- monoclinic hafnium(IV) oxide, La-on-Hf substitution, charge +1, spin 1, about C1 symmetry, nucleus: O with 3 Hf at 2.08 to 2.25 Å and 1 O at 2.29 Å, 2.29 Å from the atom with the most spin: HSE06 hybrid DFT (remark: a lower, rearranged state exists) isotropic ¹⁷O hyperfine coupling a -27.1 MHz, axial ¹⁷O hyperfine coupling b (A∥ = a + 2b) -34.1 MHz, quadrupole coupling eQVzz/h of ¹⁷O -6.97 MHz, field-gradient asymmetry η 0.24, net spin on the atom (in its Voronoi cell) 0.425 electrons, net s spin on the atom (in its PAW sphere) 0.010 electrons
- α-quartz silicon(IV) oxide (space group P3₂21), pair made of a N-on-O substitution and an interstitial F atom, charge +1, spin 1/2, about C1 symmetry, nucleus: O with 2 Si at 1.58 to 1.63 Å, 2.73 Å from the atom with the most spin: PBEsol on HSE06 geometries isotropic ¹⁷O hyperfine coupling a 0.06 MHz, axial ¹⁷O hyperfine coupling b (A∥ = a + 2b) -5.71 MHz, quadrupole coupling eQVzz/h of ¹⁷O -5.00 MHz, net spin on the atom (in its Voronoi cell) 0.032 electrons